DFT results

## gas-phase reaction Zr(nPr)Cl3 → ZrCl3 + nPr
PBE0-D3(BJ) results
Zr-L bond length in the reactant (L = leaving ligand, bound through C): 2.159 Å
Σ(Wiberg-Mayer bond orders) to the leaving ligand: 0.90
relaxed force constant (1/compliance constant) of the scissile bond: 218 N/m
Bader charge of the leaving ligand in the reactant: -0.40 e
electronic dissociation energy to unrelaxed fragments: 329 kJ mol⁻¹

## gas-phase reaction ZrMe → Zr + Me
PBE0-D3(BJ) results
remark: a ground state's spin is unsure
Zr-L bond length in the reactant (L = leaving ligand, bound through C): 2.158 Å
Σ(Wiberg-Mayer bond orders) to the leaving ligand: 1.01
relaxed force constant (1/compliance constant) of the scissile bond: 191 N/m
Bader charge of the leaving ligand in the reactant: -0.54 e
electronic dissociation energy to unrelaxed fragments: 302 kJ mol⁻¹

## gas-phase reaction Zr(CH2Ph)Cl3 → ZrCl3 + CH2Ph
PBE0-D3(BJ) results
Zr-L bond length in the reactant (L = leaving ligand, bound through C): 2.240 Å
Σ(Wiberg-Mayer bond orders) to the leaving ligand: 0.72
relaxed force constant (1/compliance constant) of the scissile bond: 147 N/m
Bader charge of the leaving ligand in the reactant: -0.40 e
electronic dissociation energy to unrelaxed fragments: 322 kJ mol⁻¹

## gas-phase reaction ZrPh(OMe)3 → Zr(OMe)3 + Ph
PBE0-D3(BJ) results
Zr-L bond length in the reactant (L = leaving ligand, bound through C): 2.247 Å
Σ(Wiberg-Mayer bond orders) to the leaving ligand: 0.77
relaxed force constant (1/compliance constant) of the scissile bond: 182 N/m
Bader charge of the leaving ligand in the reactant: -0.59 e
electronic dissociation energy to unrelaxed fragments: 367 kJ mol⁻¹